Crystal, Case, Theory, Remark, "Distance from the Pt atom to its nearest neighbour, Ge (charge +2) [Å]", "Distance from the Pt atom to its nearest neighbour, Se (charge 0) [Å]"
alpha-GeSe, Pt at an interstitial site, HSE06 hybrid DFT, this charge state isn't settled, 2.40, 2.39